## BrHRa (P$\bar{6}$m2, #187)
r2SCAN results
crystal density: 5.88 g cm⁻³
decomposition energy (negative if stable): 81 meV per atom
cohesive energy of the solid: 3.23 eV per atom

## Heusler GeNi$_2$Zn
r2SCAN results
crystal density: 8.99 g cm⁻³
decomposition energy (negative if stable): 49 meV per atom
cohesive energy of the solid: 3.87 eV per atom
density of states at the Fermi level: 0.44 per eV per atom

## Ca$_3$NSn (Pm$\bar{3}$m, #221)
r2SCAN+rVV10 results
crystal density: 3.64 g cm⁻³
cohesive energy of the solid: 3.97 eV per atom
density of states at the Fermi level: 0.602 per eV per atom

## SSn (Ama2, #40)
r2SCAN+rVV10 results
crystal density: 5.13 g cm⁻³
decomposition energy (negative if stable): 19 meV per atom
cohesive energy of the solid: 3.77 eV per atom
experimental value: SSn (Pnma): cohesive energy 682 kJ/mol (heats of formation); SSn (orthorhombic, Pnma): density 5.08 g/cm³

## PPdS (P2$_1$3, #198)
r2SCAN results
crystal density: 5.61 g cm⁻³
decomposition energy (negative if stable): 81 meV per atom
cohesive energy of the solid: 3.91 eV per atom
density of states at the Fermi level: 0.34 per eV per atom
experimental value: PPdS (Pbcn): density 5.23 g/cm³ (single crystal, from lattice constants, X-ray diffraction)

## Bi$_2$CaTe$_4$ (R$\bar{3}$m, #166)
r2SCAN+rVV10 results
crystal density: 6.67 g cm⁻³
cohesive energy of the solid: 3.19 eV per atom

## ReSiZr (P$\bar{6}$2m, #189)
r2SCAN results
crystal density: 10.56 g cm⁻³
cohesive energy of the solid: 6.80 eV per atom
density of states at the Fermi level: 0.24 per eV per atom

## La2MgTiO6 (P21/c)
r2SCAN results
crystal density: 6.06 g cm⁻³
decomposition energy (negative if stable): -29 meV per atom
cohesive energy of the solid: 6.70 eV per atom

## Rh3Pt4Cu2 (C2/m)
r2SCAN+rVV10 results
crystal density: 16.18 g cm⁻³
decomposition energy (negative if stable): 52 meV per atom
cohesive energy of the solid: 5.63 eV per atom
density of states at the Fermi level: 1.27 per eV per atom

## TaNbS4 (P-6m2)
r2SCAN+rVV10 results
crystal density: 5.70 g cm⁻³
density of states at the Fermi level: 0.50 per eV per atom

## Au$_3$GeTl (P4mm, #99)
PBE results
crystal density: 12.41 g cm⁻³
decomposition energy (negative if stable): -4 meV per atom
cohesive energy of the solid: 2.99 eV per atom
density of states at the Fermi level: 0.30 per eV per atom

## La3B2N4 (Immm)
r2SCAN+rVV10 results
crystal density: 6.46 g cm⁻³
decomposition energy (negative if stable): -19 meV per atom
cohesive energy of the solid: 6.52 eV per atom
density of states at the Fermi level: 0.12 per eV per atom
experimental value: density 6.43 g/cm³ (orthorhombic, single crystal, calculated from X-ray cell, X-ray diffraction)

## AgK$_2$Mg$_3$Sb$_3$ (P$\bar{6}$2m, #189)
r2SCAN results
crystal density: 4.08 g cm⁻³
decomposition energy (negative if stable): 57 meV per atom
cohesive energy of the solid: 2.47 eV per atom

## Be$_7$N$_6$Si (R$\bar{3}$m, #166), no spin
r2SCAN results
crystal density: 2.86 g cm⁻³
cohesive energy of the solid: 5.51 eV per atom

## LiMg$_2$Te$_3$Tl (P3m1, #156)
r2SCAN results
crystal density: 4.76 g cm⁻³
decomposition energy (negative if stable): 18 meV per atom
cohesive energy of the solid: 2.90 eV per atom

## Zr5Pb3Po (P63/mcm)
PBEsol results
crystal density: 10.31 g cm⁻³
density of states at the Fermi level: 0.29 per eV per atom